Crystal	System	Method	Remark	Result
(0001) face of beta-Si3N4 bearing 6.0 NH2 and 6.0 NH species per square nanometre	In atom (bonded to 3 Cl, and to N of the surface) of intact adsorbed InCl3, coverage 0.67 per nm²	r2SCAN+rVV10	-	distance from In to its nearest bonded Cl neighbour 2.35 Å; d_max(In–Cl) 2.36 Å; d(In–N_surf) 2.18 Å; height along the surface normal, measured from the adsorbate-free slab's topmost heavy atom 2.1 Å
a-Al2O3 (7.2 OH/nm²)	In atom (bonded to 3 Cl, and to 3 O of the surface) of intact adsorbed InCl3, coverage 0.90 per nm²	r2SCAN+rVV10	one small patch, and a learned potential made the glass; the surface is metastable, as it has a lower form; a bond of the surface opens	distance from In to its nearest bonded Cl neighbour 2.36 Å; d_max(In–Cl) 2.66 Å; min. In-O bond length (to surface) 2.19 Å; longest adsorbate–surface In–O bond 2.39 Å; height along the surface normal, measured from the adsorbate-free slab's topmost heavy atom 0.2 Å